Calculated properties

silver tetrathiophosphate (Ag3PS4) (Pmn2_1), +0.5% biaxial strain in the (001) plane by r²SCAN+D3(BJ)-ATM -> E_strained − E_unstrained 0.274 meV per atom, ⟨σ_∥⟩ (tension positive) 0.419 GPa
Cu2In2S3Te (C2), +1.2% shear strain between [100] and [010] by r2SCAN -> E_strained − E_unstrained 0.373 meV per atom, shear stress τ 0.432 GPa
SnGe3Se3Te (Pm), -2.4% biaxial strain in the (001) plane by rVV10 -> E_strained − E_unstrained 7.096 meV per atom, ⟨σ_∥⟩ (tension positive) -1.768 GPa
Sr2Ru4Si2AsP (Amm2), -1% uniaxial strain along [010] by MACE-MPA-0 (machine-learned potential) -> E_strained − E_unstrained 1.329 meV per atom, uniaxial stress (tension positive) -2.284 GPa